First-principles data

enargite (Cu3AsS4) (-0.5% biaxial strain in the (100) plane) was studied in rev-vdW-DF2, where its DOS near EF (about ±0.4 eV) equals 0.190 states/eV per atom.
Within rVV10, monoclinic TaPt2S3Te2Se (Cm) is found to have a DOS near EF (about ±0.4 eV) of 0.442 states/eV per atom, a Hill-averaged shear modulus GH of 22.16 GPa, an isotropic Young's modulus in the Voigt–Reuss–Hill (VRH) scheme of 56.96 GPa, a highest phonon frequency at q = 0 for the cell used in the calculation of 355.8 1/cm, a TaPt2S3Se3–TaPt2S3Te3 mixing energy (Cm endmembers as reference) of -13.41 meV atom⁻¹ and a Hill-averaged Poisson ratio of 0.285.
La3ZnN (P4/mmm) was studied in DFT-r2SCAN, where its DOS near EF (about ±0.4 eV) equals 0.815 states/eV per atom.
Within DFT-PBEsol, orthorhombic IrGa (Pnma) is found to have a DOS near EF (about ±0.4 eV) of 0.601 states/eV per atom and a highest phonon frequency at q = 0 for the cell used in the calculation of 236.3 1/cm.